DFT results

When La2MgPd2 (space group P4/mbm) is calculated with DFT-r2SCAN, the mean Bader basin volume (La) is 23.8 Å³, the mean Bader basin volume (Mg) is 16.2 Å³ and the mean Bader basin volume (Pd) is 30.7 Å³.